crystal  symmetry  case  theory  walk-off angle ρ for the best phase-matched direction at 1064 nm [°]  optical birefringence at 1064 nm  min. phase-matched λ$_{2ω}$ [nm]
Be$_2$BrCl$_2$CsI$_3$Li  P1  wavelength: 1064  crystal optics for second-harmonic generation (r2SCAN+rVV10's bands, shifted to HSE06's gap)  1.8  0.069  355